First-principles data

[harmonic transition-state theory on rev-vdW-DF2] MoOCl4* dissociation to MoOCl3* + Cl* on CH3/Mo(110) with 7.1 CH3 species/nm², 1.12 nm² of surface per periodic cell (remark: this method missed its lab check on clean surfaces' barriers; the layer rearranges into a higher form than its reference, and a lower one may exist; the barrier may be too high, as the path starts above the reactants' lowest state; may be too fast, as any rise to the separated fragments isn't counted): log10 of the forward rate constant in s⁻¹ (200 °C) = 4.3, log10 of the forward rate constant in s⁻¹ (300 °C) = 5.8, log10 of the forward rate constant in s⁻¹ (400 °C) = 6.8
[harmonic transition-state theory on optB88-vdW//rev-vdW-DF2] surface reaction CH3CHCH_ads → CH3CCH_ads + H_ads on single-crystal Ru(10-11) (remark: the same calculation in rev-vdW-DF2 missed its lab check on barriers): log10 of the forward rate constant in s⁻¹ (200 °C) = 11.7, log10 of the forward rate constant in s⁻¹ (300 °C) = 11.9, log10 of the forward rate constant in s⁻¹ (400 °C) = 12.1, log10 of the backward rate constant in s⁻¹ (300 °C, per site at unit coverages) = 5.9
[harmonic transition-state theory on r²SCAN+rVV10//rev-vdW-DF2] reaction cyclo[C(CHC)CHCHCHCH]* → CHCHCHC(CH)CHC* on Rh(111) precovered with 4.0 CO per nm², 1.01 nm² of surface per periodic cell (remark: the same calculation in rev-vdW-DF2 missed its lab check on clean surfaces' barriers; the slab's lower magnetic state isn't used): log10 of the forward rate constant in s⁻¹ (200 °C) = 1.0, log10 of the forward rate constant in s⁻¹ (300 °C) = 3.1, log10 of the forward rate constant in s⁻¹ (400 °C) = 4.5, log10 of the backward rate constant in s⁻¹ (300 °C) = 8.3
[harmonic transition-state theory on optB88-vdW//rev-vdW-DF2] reaction W((CH3)3CN)2(N(CH3)2)* → W((CH3)3CN)2* + N(CH3)2* on W(110) (remark: the same calculation in rev-vdW-DF2 missed its lab check on barriers): log10 of the forward rate constant in s⁻¹ (200 °C) = 2.4, log10 of the forward rate constant in s⁻¹ (300 °C) = 4.1, log10 of the forward rate constant in s⁻¹ (400 °C) = 5.4, log10 of the backward rate constant in s⁻¹ (300 °C, per site at unit coverages) = -0.9
[harmonic transition-state theory on rev-vdW-DF2] reaction SiClOC(CH3)(CHC(CH3)(O))* → SiOC(CH3)(CHC(CH3)(O))* + Cl* on Ni/Si-terminated NiSi(010) (axes b < a < c) (remark: this method missed its lab check on barriers): log10 of the forward rate constant in s⁻¹ (200 °C) = 5.3, log10 of the forward rate constant in s⁻¹ (300 °C) = 6.7, log10 of the forward rate constant in s⁻¹ (400 °C) = 7.7, log10 of the backward rate constant in s⁻¹ (300 °C, per site at unit coverages) = 8.3
[harmonic transition-state theory on r²SCAN+rVV10//rev-vdW-DF2] reaction Ti(HN(CH3)2)(N(CH3)2)(NH)* → Ti(N(CH3)2)(NH)* + HN(CH3)2* on N/Ti-terminated TiN(100) (remark: the same calculation in rev-vdW-DF2 missed its lab check on barriers): log10 of the forward rate constant in s⁻¹ (200 °C) = 7.1, log10 of the forward rate constant in s⁻¹ (300 °C) = 8.0, log10 of the forward rate constant in s⁻¹ (400 °C) = 8.6, log10 of the backward rate constant in s⁻¹ (300 °C, per site at unit coverages) = 8.4
[harmonic transition-state theory on RPBE//rev-vdW-DF2] the reaction C2H5* + O* → C2H4* + OH* on Ir(111): log10 of the forward rate constant in s⁻¹ (200 °C, per site at unit coverages) = -1.1, log10 of the forward rate constant in s⁻¹ (300 °C, per site at unit coverages) = 1.2, log10 of the forward rate constant in s⁻¹ (400 °C, per site at unit coverages) = 2.9, log10 of the backward rate constant in s⁻¹ (300 °C, per site at unit coverages) = 2.3
[harmonic transition-state theory on RPBE//rev-vdW-DF2] surface reaction CH2CH* → C2H2* + H* on the Ni-terminated δ-Ni2Si(100) surface (axes b < a < c): log10 of the forward rate constant in s⁻¹ (200 °C) = 2.2, log10 of the forward rate constant in s⁻¹ (300 °C) = 4.1, log10 of the forward rate constant in s⁻¹ (400 °C) = 5.4, log10 of the backward rate constant in s⁻¹ (300 °C, per site at unit coverages) = 7.2
[harmonic transition-state theory on rev-vdW-DF2] NH3_ads + F_ads → NH2_ads + HF_ads on the Si termination of hexagonal MoSi2(10-11) (remark: this method missed its lab check on barriers): log10 of the forward rate constant in s⁻¹ (200 °C, per site at unit coverages) = 0.7, log10 of the forward rate constant in s⁻¹ (300 °C, per site at unit coverages) = 2.7, log10 of the forward rate constant in s⁻¹ (400 °C, per site at unit coverages) = 4.2, log10 of the backward rate constant in s⁻¹ (300 °C, per site at unit coverages) = 7.2
[harmonic transition-state theory on rev-vdW-DF2] elementary step H2O* + Cl* → HCl* + OH* on Al/Ir-terminated IrAl(110) (remark: this method missed its lab check on barriers; no saddle, and the path may rise further): log10 of the forward rate constant in s⁻¹ (200 °C, per site at unit coverages) = 3.2, log10 of the forward rate constant in s⁻¹ (300 °C, per site at unit coverages) = 4.7, log10 of the forward rate constant in s⁻¹ (400 °C, per site at unit coverages) = 5.7, log10 of the backward rate constant in s⁻¹ (300 °C, per site at unit coverages) = 10.2
[harmonic transition-state theory on optB88-vdW//rev-vdW-DF2] dissociation of Al(N(CH3)2)(CH3)2* into Al(CH3)2* and N(CH3)2* on Al-terminated γ-TiAl(110) (remark: the same calculation in rev-vdW-DF2 missed its lab check on barriers; further bonds break past the saddle): log10 of the forward rate constant in s⁻¹ (200 °C) = 6.5, log10 of the forward rate constant in s⁻¹ (300 °C) = 7.8, log10 of the forward rate constant in s⁻¹ (400 °C) = 8.7, log10 of the backward rate constant in s⁻¹ (300 °C, per site at unit coverages) = 9.3, log10 of the reaction probability per collision from the gas (300 °C) = 0.0
[harmonic transition-state theory on RPBE//rev-vdW-DF2] bond scission of adsorbed CH2CN that gives CH2* and CN* on the Si-terminated (111) surface of NiSi2: log10 of the forward rate constant in s⁻¹ (200 °C) = -6.6, log10 of the forward rate constant in s⁻¹ (300 °C) = -3.3, log10 of the forward rate constant in s⁻¹ (400 °C) = -0.9, log10 of the backward rate constant in s⁻¹ (300 °C, per site at unit coverages) = 0.5
[harmonic transition-state theory on r²SCAN+rVV10//rev-vdW-DF2] reaction PtF3(a) → PtF2(a) + F(a) on PtSi(011), Si termination, b < a < c axis convention (remark: the same calculation in rev-vdW-DF2 missed its lab check on barriers): log10 of the forward rate constant in s⁻¹ (200 °C) = 12.5, log10 of the forward rate constant in s⁻¹ (300 °C) = 12.6, log10 of the forward rate constant in s⁻¹ (400 °C) = 12.6, log10 of the backward rate constant in s⁻¹ (300 °C, per site at unit coverages) = 2.0
[harmonic transition-state theory on optB88-vdW//rev-vdW-DF2] reaction AlH3(N(CH3)3)* → AlH2(N(CH3)3)* + H* on Al/Sc-terminated Al3Sc(111) precovered with 16.4 Al per nm², 1.16 nm² of surface per periodic cell (remark: the same calculation in rev-vdW-DF2 missed its lab check on clean surfaces' barriers; the surface itself rearranges; the barrier may be too high, as the path starts above the reactants' lowest state; may be too fast, as any rise to the separated fragments isn't counted): log10 of the forward rate constant in s⁻¹ (200 °C) = 7.1, log10 of the forward rate constant in s⁻¹ (300 °C) = 8.1, log10 of the forward rate constant in s⁻¹ (400 °C) = 8.8
[harmonic transition-state theory on r²SCAN+rVV10//rev-vdW-DF2] breakup of surface-bound CH2NH into surface-bound CHNH and H fragments on (021)-oriented, Si-terminated C49 TiSi2 (crystal axes chosen so that a < c < b) (remark: the same calculation in rev-vdW-DF2 missed its lab check on barriers; the surface itself rearranges): log10 of the forward rate constant in s⁻¹ (200 °C) = 5.5, log10 of the forward rate constant in s⁻¹ (300 °C) = 6.8, log10 of the forward rate constant in s⁻¹ (400 °C) = 7.8
[harmonic transition-state theory on optB88-vdW//rev-vdW-DF2] the reaction AlH(CH3)2* + TaF5* → AlH(CH3)2F* + TaF4* on Al-terminated Al3Ta(110) (remark: the same calculation in rev-vdW-DF2 missed its lab check on barriers): log10 of the forward rate constant in s⁻¹ (200 °C, per site at unit coverages) = 7.8, log10 of the forward rate constant in s⁻¹ (300 °C, per site at unit coverages) = 8.8, log10 of the forward rate constant in s⁻¹ (400 °C, per site at unit coverages) = 9.6, log10 of the backward rate constant in s⁻¹ (300 °C, per site at unit coverages) = 2.7